Within HSE, the iron-hydrogen pair (Feᵢ–Hᵢ) in diamond cubic Si (charge 0, spin 3/2, about Cs symmetry, nucleus: Si with 1 H at 1.58 Å, 3 Si at 2.32 to 2.39 Å and 1 Fe at 2.39 Å, 2.39 Å from the atom with the most spin) (remark: the isotropic part lacks core polarization) is found to have a ²⁹Si HFC Axx (principal value of smallest magnitude) of -5.26 MHz, an intermediate-magnitude principal value of the ²⁹Si hyperfine tensor of -7.66 MHz and a silicon-29 hyperfine interaction along the principal axis of strongest coupling of -12.0 MHz.